{"compound": "α-cristobalite SiO2(101) with 4.9 single silanols per nm²", "system": "O atom (in CH3AlClO3; bonded to O and C; accepting an H bond from O) of the adsorbed product of the step O-AlMeCl* + O3 → O-AlCl(CH2-OOOH)* (earlier: AlMe2Cl monomer binds at O-H and loses Me as CH4), coverage 0.61 per nm²", "method": "r2SCAN ΔSCF on r2SCAN+rVV10 geometries", "remark": "not checked against measurements; the product may have lower forms", "O 1s binding energy shift relative to O bonded to O in gas-phase O3 [eV]": -1.85, "O 1s XPS shift, initial-state part (ref. O bonded to O in O3 gas) [eV]": -0.32, "O 1s binding-energy shift due to final-state effects (relative to O bonded to O in O3 gas) [eV]": -1.53}
{"compound": "HCl* + O* → OH* + Cl* on the mixed silicon–titanium-terminated (0001) surface of Ti5Si3", "method": "harmonic transition-state theory on rev-vdW-DF2", "remark": "this method missed its lab check on barriers; the program warned about an electronic state", "base-10 logarithm of the per-site reverse rate constant in s⁻¹ at 300 °C and unit coverages": 1.0}